DFT results

YCuIn in P-62m, r2SCAN structure | LAK | ballistic conductance per unit area across the (0001) plane: 0.578 ×10¹⁵ S/m² | ballistic conductance per unit area across the (10-10) plane: 0.229 ×10¹⁵ S/m² | ballistic conductance per unit area across the (11-20) plane: 0.227 ×10¹⁵ S/m² | ballistic conductance per unit area across the (10-11) plane: 0.526 ×10¹⁵ S/m²
LuNi2Si2 in I4/mmm | TASK (remark: not checked against measurements) | ballistic conductance per unit area across the (001) plane: 0.875 ×10¹⁵ S/m² | ballistic conductance per unit area across the (100) plane: 0.703 ×10¹⁵ S/m² | ballistic conductance per unit area across the (110) plane: 0.666 ×10¹⁵ S/m² | ballistic conductance per unit area across the (101) plane: 0.744 ×10¹⁵ S/m² | ballistic conductance per unit area across the (111) plane: 0.692 ×10¹⁵ S/m² | orientation-averaged ballistic conductance per unit area: 0.770 ×10¹⁵ S/m²
Y3Ag3Ga8 in Immm, r2SCAN structure, axes a < b < c | PBEsol | ballistic conductance per unit area across the (111) plane: 0.244 ×10¹⁵ S/m²
ZrAu4 in Pnma, r2SCAN structure, axes b < a < c | HSE06 | ballistic conductance per unit area across the (001) plane: 0.311 ×10¹⁵ S/m² | ballistic conductance per unit area across the (100) plane: 0.316 ×10¹⁵ S/m² | ballistic conductance per unit area across the (010) plane: 0.429 ×10¹⁵ S/m² | ballistic conductance per unit area across the (110) plane: 0.386 ×10¹⁵ S/m² | ballistic conductance per unit area across the (101) plane: 0.314 ×10¹⁵ S/m² | ballistic conductance per unit area across the (011) plane: 0.413 ×10¹⁵ S/m²
YPtSn in Pnma, r2SCAN structure, axes b < a < c | r²SCAN | ballistic conductance per unit area across the (001) plane: 0.326 ×10¹⁵ S/m² | ballistic conductance per unit area across the (100) plane: 0.336 ×10¹⁵ S/m² | ballistic conductance per unit area across the (010) plane: 0.516 ×10¹⁵ S/m² | ballistic conductance per unit area across the (110) plane: 0.465 ×10¹⁵ S/m² | ballistic conductance per unit area across the (101) plane: 0.333 ×10¹⁵ S/m² | ballistic conductance per unit area across the (011) plane: 0.485 ×10¹⁵ S/m²
ScRh3B in Pm-3m, r2SCAN structure | LAK | ballistic conductance per unit area across the (001) plane: 0.615 ×10¹⁵ S/m² | ballistic conductance per unit area across the (110) plane: 0.576 ×10¹⁵ S/m² | ballistic conductance per unit area across the (111) plane: 0.597 ×10¹⁵ S/m²
YAg2 in I4/mmm, r2SCAN structure | LAK | ballistic conductance per unit area across the (001) plane: 0.426 ×10¹⁵ S/m² | ballistic conductance per unit area across the (100) plane: 0.436 ×10¹⁵ S/m² | ballistic conductance per unit area across the (110) plane: 0.462 ×10¹⁵ S/m² | ballistic conductance per unit area across the (101) plane: 0.445 ×10¹⁵ S/m² | ballistic conductance per unit area across the (111) plane: 0.460 ×10¹⁵ S/m²
SrCu2Si2 in I4/mmm | LAK (remark: not checked against measurements) | ballistic conductance per unit area across the (001) plane: 0.654 ×10¹⁵ S/m² | ballistic conductance per unit area across the (100) plane: 0.568 ×10¹⁵ S/m² | ballistic conductance per unit area across the (110) plane: 0.551 ×10¹⁵ S/m² | ballistic conductance per unit area across the (101) plane: 0.586 ×10¹⁵ S/m² | ballistic conductance per unit area across the (111) plane: 0.563 ×10¹⁵ S/m² | orientation-averaged ballistic conductance per unit area: 0.597 ×10¹⁵ S/m²
PdTl2 in I4/mcm, r2SCAN structure | PBEsol | ballistic conductance per unit area across the (001) plane: 0.444 ×10¹⁵ S/m² | ballistic conductance per unit area across the (100) plane: 0.521 ×10¹⁵ S/m² | ballistic conductance per unit area across the (110) plane: 0.503 ×10¹⁵ S/m² | ballistic conductance per unit area across the (101) plane: 0.468 ×10¹⁵ S/m² | ballistic conductance per unit area across the (111) plane: 0.493 ×10¹⁵ S/m²
EuGe2-type calcium disilicide, r2SCAN structure | LAK | ballistic conductance per unit area across the (0001) plane: 0.125 ×10¹⁵ S/m² | ballistic conductance per unit area across the (10-10) plane: 0.179 ×10¹⁵ S/m² | ballistic conductance per unit area across the (11-20) plane: 0.177 ×10¹⁵ S/m² | ballistic conductance per unit area across the (10-11) plane: 0.166 ×10¹⁵ S/m²
La4Pb3 in I-43d, r2SCAN structure | HSE06 (remark: its Fermi surface is small, so slight doping could change this greatly; it has a gap, or nearly one, in some functional, so may be no metal) | ballistic conductance per unit area across the (001) plane: 0.0129 ×10¹⁵ S/m² | ballistic conductance per unit area across the (110) plane: 0.0117 ×10¹⁵ S/m² | ballistic conductance per unit area across the (111) plane: 0.0120 ×10¹⁵ S/m²
1T-palladium ditelluride, r2SCAN structure | HSE06 (remark: without dispersion, so weakly bound layers or chains may lie too far apart) | ballistic conductance per unit area across the (0001) plane: 0.496 ×10¹⁵ S/m² | ballistic conductance per unit area across the (10-10) plane: 0.519 ×10¹⁵ S/m² | ballistic conductance per unit area across the (11-20) plane: 0.523 ×10¹⁵ S/m² | ballistic conductance per unit area across the (10-11) plane: 0.508 ×10¹⁵ S/m²